Computed values

r²SCAN+rVV10 predicts that Ra2SbI in R-3m has a ρ_calc of 5.91 g/cm³ and a cohesive energy per atom of 3.45 eV atom⁻¹.

r²SCAN gives MS2-LiB a ρ_calc of 1.29 g/cm³, a cohesive energy per atom of 4.08 eV atom⁻¹ and a DOS(EF) of 0.149 per eV per atom.

r²SCAN gives LiPd₄H₅ in I4/m, no. 87 a ρ_calc of 8.51 g/cm³, a decomposition energy (negative if stable) of 24 meV per atom, a cohesive energy per atom of 3.16 eV atom⁻¹ and a DOS(EF) of 0.19 per eV per atom.

r²SCAN gives rock-salt NaCl in Fm-3m, no. 225 a ρ_calc of 2.19 g/cm³ and a decomposition energy (negative if stable) of -503 meV per atom. In experiments on it, the density is 2.17 g/cm³ (halite, from specific gravity).